Calculated properties

Compound  Space group  Method  Result
manganese monoboride (MnB)  I4₁/amd  r²SCAN+rVV10  density of states within about 0.2 eV of the Fermi level 0.294 states/eV per atom; spin polarisation near the Fermi level -1.48 %; largest spin moment on one atom 2.306 μB
ordered In₀.₂₅Al₀.₇₅P  I4/mmm  r²SCAN-L  density of states within about 0.2 eV of the Fermi level 0.425 states/eV per atom